Calculated properties

BeCu<sub>2</sub>SiS<sub>4</sub> (space group Ama2, #40); r²SCAN; hole mass (harmonic mean over directions) 0.879 m_e; energy relative to the I-42m order -1.492 meV/atom
CaC2 (space group P-1), started as P-1 (form 2); r²SCAN (remark: doubtful: it includes the strain energy of another functional's geometry); formation energy -0.20 eV/atom [observed: CaC2 (C11, I4/mmm): formation enthalpy -59.8 kJ/mol (298 K)]
C14H18Ag2Cl4N2 (space group C2/m); rVV10; volume 11.1 Å³/atom
Sn<sub>2</sub>Pb<sub>2</sub>SeTe<sub>3</sub> (space group I4/mmm, #139); r²SCAN; volume 32.5 Å³/atom
Ba<sub>4</sub>Fe intermetallic (space group Pm-3m, #221); GGA-PBEsol; magnetic moment 0.37 μB/atom
ZrTa<sub>2</sub>W<sub>8</sub> intermetallic (space group C2/m, #12); rev-vdW-DF2; density of states within about 0.4 eV of the Fermi level 0.525 states/eV per atom
La<sub>2</sub>TaNbO<sub>8</sub> (lanthanum tantalum niobium oxide) (space group C2, #5), -2.25% biaxial strain in the (100) plane; GGA-PBEsol; volume 13.1 Å³/atom
Sr4O2TeSe (space group Amm2); LDA (remark: doubtful: it includes the strain energy of another functional's geometry); formation energy -2.37 eV/atom